Simulation summary

PBEsol+DMFT at 600 K with a fixed double counting predicts that tetragonal NiPd (P4/nmm, tetragonal) has a proportion of states on the magnetic ions at the poorer edge of the DMFT band gap, defined as 0 if the gap is absent or set by a broad band of 0.0 %.

PBEsol+DMFT at 600 K predicts that orthorhombic manganese dichloride (MnCl₂) (Pnnm, orthorhombic) (double counting: following, kelvin: 600) has a proportion of states on the magnetic ions at the poorer edge of the DMFT band gap, defined as 0 if the gap is absent or set by a broad band of 0.0 %.

PBEsol+DMFT at 600 K with a fixed double counting predicts that monoclinic CrFeAs₂ (P2₁/m, monoclinic) (double counting: fixed, kelvin: 600) has a proportion of states on the magnetic ions at the poorer edge of the DMFT band gap, defined as 0 if the gap is absent or set by a broad band of 0.0 %.

PBEsol+DMFT at 600 K predicts that gamma-ferrous orthosilicate (double counting: following, kelvin: 600) has a proportion of states on the magnetic ions at the poorer edge of the DMFT band gap, defined as 0 if the gap is absent or set by a broad band of 61 %.

PBEsol+DMFT at 600 K with U = 1 eV, J = 0.1 eV and no U on the anions gives orthorhombic Cu(AsF₆)F (Imma, orthorhombic) (u: 1.0, j: 0.1, double counting: following, kelvin: 600) a proportion of states on the magnetic ions at the poorer edge of the DMFT band gap, defined as 0 if the gap is absent or set by a broad band of 0.0 %.

PBEsol+DMFT at 600 K gives orthorhombic MnB₂O₄ (Pbcn, orthorhombic) (double counting: following, kelvin: 600) a proportion of states on the magnetic ions at the poorer edge of the DMFT band gap, defined as 0 if the gap is absent or set by a broad band of 2 % and a DMFT average long-lived local moment per Mn atom of 4.9 μB.

PBEsol+DMFT at 600 K with a fixed double counting predicts that rhombohedral LuCo₃ (R3̄m, rhombohedral) (double counting: fixed, kelvin: 600) has a proportion of states on the magnetic ions at the poorer edge of the DMFT band gap, defined as 0 if the gap is absent or set by a broad band of 0.0 % and a DMFT average long-lived local moment per Co atom of 0.5 μB.

PBEsol+DMFT at 600 K with a fixed double counting gives cubic ScZr₇Co₁₆In₈ (Fm3̄m, cubic) (double counting: fixed, kelvin: 600) a proportion of states on the magnetic ions at the poorer edge of the DMFT band gap, defined as 0 if the gap is absent or set by a broad band of 0.0 %.